Simulation summary

trigonal TaZrSe₂Te₂ (P-3m1), at 0.5 GPa by optB86b-vdW -> density of states within about 0.2 eV of the Fermi level 0.488 states/eV per atom
rhombohedral Mn₃CdSe₂Te₂ (R3m), at 2 GPa by BEEF-vdW (remark: not the ground state) -> density of states within about 0.2 eV of the Fermi level 0.354 states/eV per atom, spin polarisation near the Fermi level -75.56 %, largest spin moment on one atom 4.372 μB